DFT results

Co₂InSb (C2/m, No. 12); MACE-MPA-0 (machine-learned potential); min. optical phonon freq. at Γ (imag. as negative) 67.58 cm⁻¹
ScInN₂ (11-20) surface (P3m1, No. 156), 3.6 Å film; PBE; EA 2.96 eV